vdW-DF-cx predicts that La2AuAgAl6 in No. 99 has a density of states N(E) averaged over approximately EF ± 0.4 eV of 0.294 states/eV per atom.

rev-vdW-DF2 predicts that aluminum at the tin position (AlSn) (site 3 of 3) in CuSn3O4 in No. 99 (dopant: Al, 16.7%) has a density of states N(E) averaged over approximately EF ± 0.4 eV of 0.097 states/eV per atom.

optB88-vdW gives Si3C2Ge in No. 119 a density of states N(E) averaged over approximately EF ± 0.4 eV of 0.194 states/eV per atom.

DFT (PBE) predicts that a neutral zinc antisite on the silver site (ZnAg) in Ag3Zn in No. 221 (32 atoms per supercell) has a density of states N(E) averaged over approximately EF ± 0.4 eV of 0.278 states/eV per atom.

r²SCAN+rVV10 gives neutral oxygen at an interstitial site (O_i) in TaMoS2Te2 in No. 187 (24 atoms per supercell) (remark: doubtful) a density of states N(E) averaged over approximately EF ± 0.4 eV of 0.293 states/eV per atom.

WC gives LaPt5 in No. 191 a density of states N(E) averaged over approximately EF ± 0.4 eV of 0.695 states/eV per atom.

SCAN gives CrNbO4 in I-4m2 a density of states N(E) averaged over approximately EF ± 0.4 eV of 0.032 states/eV per atom, a degree of spin polarisation around EF of 81.90 % and a maximum local spin moment of 2.821 μB.

vdW-DF gives PtAuSn8 in No. 5 a density of states N(E) averaged over approximately EF ± 0.4 eV of 0.408 states/eV per atom.

r²SCAN+rVV10 gives TaNSe in No. 14 a density of states N(E) averaged over approximately EF ± 0.4 eV of 0.110 states/eV per atom.

DFT (PBEsol) predicts that PbSiGe6 in No. 38 has a density of states N(E) averaged over approximately EF ± 0.4 eV of 0.118 states/eV per atom and an enthalpy of mixing ΔH_mix from the Cmcm end members SiGe3 and PbGe3 of 53.41 meV per atom.

r2SCAN meta-GGA gives gallium at the arsenic position (GaAs) (4-fold site) in YCuAs2 in No. 129 (on 1 of 16 sublattice sites) a density of states N(E) averaged over approximately EF ± 0.4 eV of 0.261 states/eV per atom.

DFT-LDA gives hafnium at the titanium position (HfTi) in TiN (on 1 of 16 sublattice sites) a density of states N(E) averaged over approximately EF ± 0.4 eV of 0.399 states/eV per atom.

DFT (PBEsol) gives lead at the gallium position (PbGa) (site 3 of 3) in Ga5AlAs3Sb3 in No. 146 (on 1 of 10 sublattice sites) (remark: doubtful) a density of states N(E) averaged over approximately EF ± 0.4 eV of 0.168 states/eV per atom.

vdW-DF-C09 gives LuGaB4 in No. 65 (remark: doubtful) a density of states N(E) averaged over approximately EF ± 0.4 eV of 0.126 states/eV per atom.

r2SCAN meta-GGA gives carbon at the nitrogen position (CN) (next to 1 Al) in InAl2N2P in No. 156 (on 1 of 8 sublattice sites) a density of states N(E) averaged over approximately EF ± 0.4 eV of 0.089 states/eV per atom.

r2SCAN meta-GGA gives a neutral vacancy on the silicon sublattice (VSi) in YAlSi in No. 63 (36 atoms per supercell) a density of states N(E) averaged over approximately EF ± 0.4 eV of 0.304 states/eV per atom.